Calculated properties

otherwise bare Si0.75Ge0.25(001)-2×1 surface, biaxially strained by −1.0% to match the in-plane lattice of Si, reaction H* + H* → H2(g) (recombinative desorption) at neighbouring atoms of two dimers in one row (Si-H and Ge-H), 2.36 nm² surface cell
functional: transition-state theory on rev-vdW-DF2//r2SCAN+rVV10
remark: r2SCAN+rVV10 missed its lab check on barriers; one random arrangement of the alloy
log10 of the rate constant of crossing the barrier in s⁻¹ (400 °C): 3.2
log10 of the rate constant of crossing the barrier in s⁻¹ (600 °C): 5.5
log10 of the rate constant of crossing the barrier in s⁻¹ (800 °C): 7.0
log10 of the rate constant of crossing the barrier in s⁻¹ (1000 °C): 8.0

clean silicon (001) 2×1 surface with SB steps of the rebonded type, reaction SiH3Cl(g) → SiH2Cl* + H* (dissociative adsorption) at two neighbouring rebonded atoms at a step's foot (bare Si and bare Si), 4.73 nm² surface cell
functional: transition-state theory on r2SCAN+rVV10
remark: this method missed its lab check on barriers; the steps were kept buckled, though a level form with spins is lower in some methods
log10 of the rate constant of crossing the barrier in s⁻¹ (from the adsorbed state, 800 °C): 11.3
log10 of the rate constant of crossing the barrier in s⁻¹ (from the adsorbed state, 1000 °C): 11.4

hydroxylated rutile SnO2(110) with terminal OH at 4.7 nm⁻² and bridging OH at 4.7 nm⁻², reaction O-H* + GaMe3 → O-GaMe2* + CH4 (first ligand exchange), 1.29 nm² surface cell
functional: transition-state theory on r2SCAN+rVV10
remark: this method missed its lab check on barriers; a higher saddle may lie on the way; sensitive to the slab's thickness
log10 of the rate constant of crossing the barrier in s⁻¹ (from the adsorbed state, 400 °C): 9.8

α-cristobalite SiO2(101) with 4.9 single silanols per nm², etch step (*O)3ZrF + HF(g) → (*O)2ZrF2···*OH (HF adding across the Zr-O back bond; Zr in place of the reacting Si atom), 1.63 nm² cell
functional: transition-state theory on RPBE//r2SCAN+rVV10
remark: r2SCAN+rVV10 missed its lab check on barriers; a lower adsorbed state, with the proton already passed, may exist; a lower path may exist
log10 of the rate constant of crossing the barrier in s⁻¹ (from the adsorbed state, 25 °C): 7.9
log10 of the rate constant of crossing the barrier in s⁻¹ (from the adsorbed state, 250 °C): 10.1
log10 of the rate constant of crossing the barrier in s⁻¹ (from the adsorbed state, 600 °C): 11.3